DFT results

MACE-MPA-0 (machine-learned potential) predicts that monoclinic Cu2PdSn(010) surface (space group P21/m) (4.4 Å thin film) has a surface energy γ of 0.8 J/m2.

MACE-MPA-0 (machine-learned potential) gives monoclinic TiVSi4(001) surface (space group P2/c) (5.8 Å thin film) a surface energy γ of 1.9 J/m2.